formula; space group; system; theory; result
TiNb₂Au; P4/mmm; gold-197 Mössbauer spectra; r2SCAN; "quadrupole splitting (Au) -0.52 mm/s; field gradient Vzz (Au) -4.93 ×10²¹ V/m²; field gradient's asymmetry (Au) 0.00"
Cs₃IrCl₇; P4/mbm; iridium-193 Mössbauer spectra; r²SCAN+rVV10; "quadrupole splitting (Ir) -6.27 mm/s; field gradient Vzz (Ir) -40.7 ×10²¹ V/m²; field gradient's asymmetry (Ir) 0.00"
IrPt₃Ge₄; Pm; iridium-193 Mössbauer spectra; r2SCAN; "quadrupole splitting (Ir) -1.05 mm/s; field gradient Vzz (Ir) -6.09 ×10²¹ V/m²; field gradient's asymmetry (Ir) 0.86"
Nb₃Ir₂In₃; P-62m; iridium-193 Mössbauer spectra; r2SCAN; "quadrupole splitting (Ir) -0.48 mm/s; field gradient Vzz (Ir) -3.10 ×10²¹ V/m²; field gradient's asymmetry (Ir) 0.00"
AuSb₂As; Cm; gold-197 Mössbauer spectra; r2SCAN; "quadrupole splitting (Au) 1.20 mm/s; field gradient Vzz (Au) 9.98 ×10²¹ V/m²; field gradient's asymmetry (Au) 0.93"
Sc₂NiIrGa₄; Amm2; iridium-193 Mössbauer spectra; r2SCAN; "quadrupole splitting (Ir) 1.43 mm/s; field gradient Vzz (Ir) 9.22 ×10²¹ V/m²; field gradient's asymmetry (Ir) 0.19"
Sm₃IrO₇; Pm; iridium-193 Mössbauer spectra; r2SCAN; "quadrupole splitting (Ir) 4.72 mm/s; field gradient Vzz (Ir) 27.7 ×10²¹ V/m²; field gradient's asymmetry (Ir) 0.82"
Y₂Ni₃IrP₄; P-4m2; iridium-193 Mössbauer spectra; r2SCAN; "quadrupole splitting (Ir) -2.37 mm/s; field gradient Vzz (Ir) -15.4 ×10²¹ V/m²; field gradient's asymmetry (Ir) 0.00"
Mg₈RuAu₂; Immm; gold-197 Mössbauer spectra; r2SCAN; "quadrupole splitting (Au) 0.43 mm/s; field gradient Vzz (Au) 3.62 ×10²¹ V/m²; field gradient's asymmetry (Au) 0.84"
V₂RuIr; P2₁/m; iridium-193 Mössbauer spectra; r2SCAN; "quadrupole splitting (Ir) -1.03 mm/s; field gradient Vzz (Ir) -6.65 ×10²¹ V/m²; field gradient's asymmetry (Ir) 0.05"
La₃Pt₂AuIn₃; P-62m; gold-197 Mössbauer spectra; r2SCAN; "quadrupole splitting (Au) 0.77 mm/s; field gradient Vzz (Au) 7.22 ×10²¹ V/m²; field gradient's asymmetry (Au) 0.00"
Sc2TiAuO; P4/mmm; 197Au Mössbauer spectrum; r2SCAN; "quadrupole splitting (Au) 0.64 mm/s; field gradient Vzz (Au) 6.04 ×10²¹ V/m²; field gradient's asymmetry (Au) 0.00"
RbHgAuSe₂; P2/c; gold-197 Mössbauer spectra; r²SCAN+rVV10; "quadrupole splitting (Au) -5.32 mm/s; field gradient Vzz (Au) -49.7 ×10²¹ V/m²; field gradient's asymmetry (Au) 0.22"
Sr₄AuGa₃; Pmm2; gold-197 Mössbauer spectra; r2SCAN; "quadrupole splitting (Au) -2.45 mm/s; field gradient Vzz (Au) -22.9 ×10²¹ V/m²; field gradient's asymmetry (Au) 0.22"
NiAu₄Zn₂; I4/mmm; gold-197 Mössbauer spectra; r2SCAN; "quadrupole splitting (Au) -2.55 mm/s; field gradient Vzz (Au) -21.2 ×10²¹ V/m²; field gradient's asymmetry (Au) 0.92"
Sc2Ir2Zn; Immm; 193Ir Mössbauer spectrum; r2SCAN; "quadrupole splitting (Ir) -6.83 mm/s; field gradient Vzz (Ir) -41.1 ×10²¹ V/m²; field gradient's asymmetry (Ir) 0.70"
Sc₄Ir₂Cu; R-3m; iridium-193 Mössbauer spectra; r2SCAN; "quadrupole splitting (Ir) 0.42 mm/s; field gradient Vzz (Ir) 2.75 ×10²¹ V/m²; field gradient's asymmetry (Ir) 0.00"
Y₂Cu₃AuAl₄; P-4m2; gold-197 Mössbauer spectra; r2SCAN; "quadrupole splitting (Au) -1.23 mm/s; field gradient Vzz (Au) -11.6 ×10²¹ V/m²; field gradient's asymmetry (Au) 0.00"
MgIrF₆; R-3; iridium-193 Mössbauer spectra; r2SCAN; "quadrupole splitting (Ir) 7.00 mm/s; field gradient Vzz (Ir) 45.4 ×10²¹ V/m²; field gradient's asymmetry (Ir) 0.00"
CaZnIrO₅; C2/c; iridium-193 Mössbauer spectra; r2SCAN; "quadrupole splitting (Ir) 2.28 mm/s; field gradient Vzz (Ir) 14.7 ×10²¹ V/m²; field gradient's asymmetry (Ir) 0.12"
Au₂SeBr₆; C2/c; gold-197 Mössbauer spectra; r²SCAN+rVV10; "quadrupole splitting (Au) -3.24 mm/s; field gradient Vzz (Au) -30.2 ×10²¹ V/m²; field gradient's asymmetry (Au) 0.27"
La5Cu4AuAl15; I4mm; 197Au Mössbauer spectrum; r2SCAN; quadrupole splitting (Au) 0.06 mm/s
Ca₆AuZn₅; Cmmm; gold-197 Mössbauer spectra; r2SCAN; "quadrupole splitting (Au) -0.39 mm/s; field gradient Vzz (Au) -3.60 ×10²¹ V/m²; field gradient's asymmetry (Au) 0.24"
ScAuZn11; C2/m; 197Au Mössbauer spectrum; r2SCAN; "quadrupole splitting (Au) -0.67 mm/s; field gradient Vzz (Au) -5.54 ×10²¹ V/m²; field gradient's asymmetry (Au) 0.93"
Mg₄Rh₂PdAu; R-3m; gold-197 Mössbauer spectra; r2SCAN; "quadrupole splitting (Au) 0.11 mm/s; field gradient Vzz (Au) 1.03 ×10²¹ V/m²; field gradient's asymmetry (Au) 0.00"
Ir₂HfSn; P6₃/mmc; iridium-193 Mössbauer spectra; r2SCAN; "quadrupole splitting (Ir) -3.83 mm/s; field gradient Vzz (Ir) -24.8 ×10²¹ V/m²; field gradient's asymmetry (Ir) 0.00"
CsNa₄Au₃F₁₂; Im-3; gold-197 Mössbauer spectra; r2SCAN; "quadrupole splitting (Au) -0.51 mm/s; field gradient Vzz (Au) -4.53 ×10²¹ V/m²; field gradient's asymmetry (Au) 0.61"
YScIr4; F-43m; 193Ir Mössbauer spectrum; r2SCAN; "quadrupole splitting (Ir) -3.42 mm/s; field gradient Vzz (Ir) -22.2 ×10²¹ V/m²; field gradient's asymmetry (Ir) 0.00"
C₁₉H₁₆AuClN₂; Cc; gold-197 Mössbauer spectra; r²SCAN+rVV10; "quadrupole splitting (Au) -6.70 mm/s; field gradient Vzz (Au) -63.1 ×10²¹ V/m²; field gradient's asymmetry (Au) 0.08"
RhIrZn₂; Cm; iridium-193 Mössbauer spectra; r2SCAN; "quadrupole splitting (Ir) -0.71 mm/s; field gradient Vzz (Ir) -4.35 ×10²¹ V/m²; field gradient's asymmetry (Ir) 0.63"
La2Ir3Sn; R-3m; 193Ir Mössbauer spectrum; r2SCAN; "quadrupole splitting (Ir) 2.70 mm/s; field gradient Vzz (Ir) 15.2 ×10²¹ V/m²; field gradient's asymmetry (Ir) 0.99"
AgIrO₄; P-1; iridium-193 Mössbauer spectra; r2SCAN; "quadrupole splitting (Ir) 0.94 mm/s; field gradient Vzz (Ir) 5.68 ×10²¹ V/m²; field gradient's asymmetry (Ir) 0.65"